Simulation summary

[r2SCAN] Zr₃La₂O₉ (P1̄, No. 2): average volume per atom = 13.4 Å³ per atom
[r2SCAN] LiAl2B4N (R-3m): average volume per atom = 8.6 Å³ per atom